Si vacancy holding 3 added H near the SiO2-on-Si(001) interface (model 2), 2.7 Å into the Si from interface 1 by r2SCAN (remark: one site in one model; shallow levels aren't counted; includes a wider rearrangement of the stack) → stable charge with the Fermi level at the VBM of Si 1 e, stable charge with the Fermi level at the CBM of Si 0.00 e